An O atom (bonded to 1 Ga and 3 Zn; 3.00 Å from the defect) at an O vacancy holding one H (charge -1; as H on metal; the missing O was bonded to 2 Ga and 1 Zn; nearest metals Ga at 1.4 Å, Ga at 1.6 Å, Zn at 1.7 Å, Zn at 3.2 Å and Zn at 3.3 Å) in amorphous Ga-Zn mixed oxide with a molar Ga-to-Zn ratio of 1:5 was studied in LAK on r2SCAN geometries (remark: such values missed their lab check; a learned potential made the glass; it may ionize in a larger cell; metals trap two of the electrons, and in HSE06 such forms are almost never as stable as charge +1), where its nuclear quadrupole coupling constant C_Q of ¹⁷O equals -1.84 MHz.
An O atom (bonded to 3 In and 1 Zn; 3.66 Å from the defect) at an O vacancy (charge 0; the missing O was bonded to 3 In; nearest metals In at 1.6 Å, In at 2.0 Å, In at 2.1 Å, Zn at 3.6 Å and Zn at 3.6 Å) in amorphous In-Zn mixed oxide with a molar In-to-Zn ratio of 2:1 was studied in DFT (r2SCAN) (remark: not checked against measurements; a learned potential made the glass; with the core hole its sign may differ), where its initial-state O 1s core-level binding energy shift relative to the O average in the defect-free film equals 0.34 eV and its initial-state contribution to the O 1s binding energy shift, referenced to the same atom with no defect present equals 0.08 eV.
the reaction H2* → 2 H* on Al-terminated RuAl(100) precovered with 5.6 I per nm² (1.07 nm² cell) was studied in rev-vdW-DF2 (remark: this method missed its lab check on clean surfaces' barriers), where its Ea of the reverse step, with the products adsorbed apart as the reference equals 1.26 eV, its saddle-point energy with respect to the gaseous reactant equals 0.85 eV and its coverage-induced shift of the transition-state energy from its clean-surface value, both relative to the gas phase equals 0.04 eV.
Within DFT (r2SCAN), amorphous Ta₃N₅ with one added Mo atom (charge +2, Fermi level at the gap centre, ⟨lowest-energy site⟩ averaged over the simulation cells) (remark: not checked against measurements; a learned potential made the glass) is found to have a formation energy in the Mo-rich limit (bulk Mo reference) of -1.47 eV and an E_sol (ref. free Mo atom) of -7.09 eV.
Within r2SCAN+rVV10, O₂ on the bare surface of amorphous Al₂O₃ (not dissociated, surface concentration 0.90E14 cm-2) (remark: not checked against measurements; one small patch, and a learned potential made the glass) is found to have a binding energy to the surface (negative if bound) of -0.26 eV.
Within r2SCAN+rVV10//rev-vdW-DF2, the reaction Ru(Me-amd)2(CO)2* → Ru(CH3NC(CH3)NCH2)(Me-amd)(CO)2* + H* on Ru(10-15) precovered with 5.9 CO per nm² (1.69 nm² cell, Me-amd: N,N'-dimethylacetamidinate) (remark: the same calculation in rev-vdW-DF2 missed its lab check on clean surfaces' barriers) is found to have a forward barrier Ea,fwd, referenced to the adsorbed reactant of 0.96 eV.
An O atom (bonded to 2 In and 1 Ga; to 3 In and 1 Ga without the defect; 2.39 Å from the defect) at interstitial H (charge -1; as a hydroxyl; nearest metals In at 2.5 Å, Zn at 2.7 Å, Zn at 2.7 Å, In at 3.6 Å and Ga at 3.6 Å) in amorphous InGaZnO4 of low density (4.75 g/cm³) was studied in HSE06 on r2SCAN geometries (remark: such values missed their lab check; a learned potential made the glass; metals trap two of the electrons, and in HSE06 such forms are almost never as stable as charge +1; the sign means little, as η is near 1), where its nuclear quadrupole coupling constant C_Q of ¹⁷O equals -3.53 MHz.
Co hopping between interstitial positions in hexagonal hafnium diboride (P6/mmm) was studied in RPBE on r2SCAN geometries (remark: not checked against measurements; may not be converged with the cell's size), where its solution energy at the highest saddle point, relative to bulk Co equals 8.19 eV.
Within r2SCAN+rVV10//rev-vdW-DF2, Si₂Cl₆* → SiCl₂SiCl₃* + Cl* on Si-terminated Mo₃Si(110) with 7.4 Cl nm⁻² preadsorbed (slab cell with a surface area of 1.35 nm²) (remark: the same calculation in rev-vdW-DF2 missed its lab check on clean surfaces' barriers; the barrier may be too high, as the path starts above the reactants' lowest state; the layer rearranges into a higher form than its reference, and a lower one may exist) is found to have a forward barrier Ea,fwd, referenced to the adsorbed reactant of 2.36 eV and a saddle-point energy with respect to the gaseous reactant of 1.86 eV.
Within HSE06-D3(BJ)//r2SCAN+rVV10 with a ωB97M-V cluster correction, the etch step (*O)3Si(OH) + HF(g) + HF(g) → (*O)3SiF + HF(g) + H2O(g) (HF replacing OH, with a second HF as the proton's relay) on amorphous SiO2 with 2.1 OSiMe3 and 2.1 OH per nm² (at the Si that starts bonded to O at 1.60, O at 1.61, O at 1.62 and O at 1.65 Å, whose 1.62 Å bond breaks, 1.45 nm² cell) (remark: r2SCAN+rVV10 missed its lab check on barriers; one patch of a glass that a learned potential made; one site of one small amorphous model) is found to have an Ea (from the adsorbed state) of 0.93 eV, an energy of the transition state with respect to the infinitely separated reactants of -0.05 eV, an Ea,rev (from adsorbed products) of 0.85 eV and a ΔE_overall (maximum of later-state minus earlier-state energy, incl. desorption) of 0.93 eV.
Within r2SCAN+rVV10, Ta(110) + 19.6 O/nm² (adsorbed on the bare surface) (0.92 nm² slab cell) (remark: a rebuilt layer, which a real surface needn't reach) is found to have a number of broken back bonds per cell of 6.
Within LAK on r2SCAN geometries, a Zn atom (bonded to 4 O; 3.05 Å from the defect) at an O vacancy holding two H (charge +2; as one H on metal and a hydroxyl; the missing O was bonded to 2 In and 1 Ga; nearest metals Ga at 1.8 Å, In at 2.1 Å, In at 2.5 Å, Ga at 2.9 Å and Zn at 3.1 Å) in non-crystalline In–Ga–Zn oxide with [In]:[Ga]:[Zn] = 2:3:1 (remark: such values missed their lab check; a learned potential made the glass; the sign means little, as η is near 1) is found to have a ⁶⁷Zn NMR quadrupolar coupling parameter C_Q of -24.9 MHz.